When interstitial O near the interface of SiO2 on 4H-SiC(11-20) (0.0 Å into the amorphous SiO2 from interface 1, bonded to 3 Si at charge +2, bonded to 2 Si at charge -2) is calculated with TASK (remark: one site in one model; a metastable level in HSE06; includes a wider rearrangement of the stack; the defect moves or rebonds away from this site; its depth differs with its charge; the same calculation in HSE06 missed its lab check), the (+2/+1) charge transition level above the VBM of 4H-SiC is 1.04 eV and the (+1/0) charge transition level above the VBM of 4H-SiC is 1.13 eV.